Computed values

| crystal | symmetry | system | theory | lattice thermal conductivity [W/(m K)] | isotopically pure lattice thermal conductivity [W/(m K)] | lattice thermal conductivity in 100 nm grains [W/(m K)] | lattice thermal diffusivity [mm²/s] | isochoric heat capacity [MJ/(m³ K)] | heat capacity weighted anharmonic linewidth percent of frequency |
|---|---|---|---|---|---|---|---|---|---|
| KCr3S5 | C2/m, #12 | at 300 K | DFT (r2SCAN) | 5.9 | 6.0 | 4.2 | 3.1 | 1.92 | 0.84 |